## Ba2SnTiO6 (space group Fm-3m), -4.5% uniaxial strain along [110]
DFT-PBEsol results
volume: 13 Å³ per atom

## Zr2GeC MAX phase, biaxially strained by +2.25% in the (0001) plane
DFT-HSE06 results
volume: 17 Å³ per atom

## CaCuFeGe2 (space group I-4m2), -1.2% biaxial strain in the (001) plane
SevenNet-l3i5 (machine-learned potential) results
remark: not the ground state
volume: 17 Å³ per atom

## BeSiSb2 (space group Amm2)
DFT-PBEsol results
volume: 24 Å³ per atom